[r2SCAN] Pd9AuTe2 [P4/mmm, #123]: lightness in the CIE L*a*b* color space = 84, redness (a*) = 1, CIELAB b* = 3, CIE 1976 a,b chroma = 3
[r2SCAN] MgNiRuGa [Pmmm]: lightness in the CIE L*a*b* color space = 79, redness (a*) = -2, CIELAB b* = 1, CIE 1976 a,b chroma = 2
[r2SCAN] LaSc3Ni8 [P3m1, #156]: lightness in the CIE L*a*b* color space = 82, redness (a*) = -2, CIELAB b* = 2, CIE 1976 a,b chroma = 3
[r2SCAN] Ag6Ga8Sn [R-3]: lightness in the CIE L*a*b* color space = 92, redness (a*) = 0.00, CIELAB b* = 2, CIE 1976 a,b chroma = 2